Simulation summary

Task: estimate the DFT-HSE06 result for a substitutional Co impurity (CoC) in cubic diamond (carbon) (charge -1, spin 1, about C3v symmetry, nucleus: Co with 4 C at 1.76 Å, part of the defect and with the most spin) (remark: transition-metal guests' couplings missed their lab check; the orbital term is left out, and may be large).
Answer: principal ⁵⁹Co hyperfine value (smallest in size) 67.4 MHz, principal ⁵⁹Co hyperfine value (middle in size) 67.4 MHz, principal ⁵⁹Co hyperfine value (largest in size) -273 MHz and core-polarization part of the isotropic ⁵⁹Co hyperfine coupling -125 MHz